{"formula": "ε-TaN", "sg": "P-62m, No. 189", "case": "(10-10) slab, 12.0 Å film", "xc": "PBE", "work function Φ [eV]": 4.44, "experimental value": "TaN (phase not stated): work function = 4.3 eV (film, approximate, gate metal)"}
{"formula": "Fe", "sg": "Fm-3m", "case": "(110) surface, 3.6 Å film", "xc": "revPBE", "remark": "doubtful", "work function Φ [eV]": 4.32, "experimental value": "Fe (phase not stated): work function = 4.5 eV (single crystal, (110) face, stepped surface)"}
{"formula": "ZrN", "sg": "P63/mmc", "case": "(10-10) surface, 11.1 Å film", "xc": "r²SCAN", "work function Φ [eV]": 3.60, "experimental value": "ZrN (Fm-3m): work function = 3.9 eV"}
{"formula": "LuN", "case": "(001) film, about 10 Å thick, with Ti for the outermost Lu", "xc": "PBEsol", "work function Φ [eV]": 3.25}
{"formula": "tetragonal CuSnO2", "sg": "P4mm, No. 99", "case": "2D form, 2 layers", "xc": "LDA", "remark": "doubtful", "work function Φ [eV]": 5.44}
{"formula": "rutile IrO2", "case": "(001) slab, 7.9 Å film", "xc": "PBE", "work function Φ [eV]": 4.94}
{"formula": "NbP", "sg": "I41md", "case": "(110) surface, 7.0 Å film", "xc": "TPSS", "work function Φ [eV]": 3.80}
{"formula": "CdMgI4", "case": "neutral iodine monovacancy (V(I)) (next to 2 Cd and 1 Mg) in a sheet, 36-atom cell", "xc": "PBEsol", "work function Φ [eV]": 3.75}